DFT results

## HfSbS4 [C2/m, no. 12]
r2SCAN+D3(BJ) results
a-axis lattice constant: 13.43 angstrom
unit cell dimension b: 3.651 angstrom
c-axis lattice parameter: 6.480 angstrom
volumetric mass density: 5.112 g cm⁻³
average nearest-neighbor distance ⟨d_NN⟩: 2.559 angstrom
conventional-cell β: 118.8 °

## CoFCl [P2_1/m, no. 11]
HSE results
calculated bandgap energy: 4.37 eV

## UAsTe [P4/nmm], (100) surface, 10.2 Å film
GGA-PBEsol results
electron work function: 4.29 eV

## AgMn2AsTe4 [I-42m]
TM results
remark: not the ground state
magnetic moment per atom: 1.24 μB/atom